First-principles data

r2SCAN+U run on potassium iron chloride (KFeCl3) (Pnma) finished: computed smallest direct gap = 3.42 eV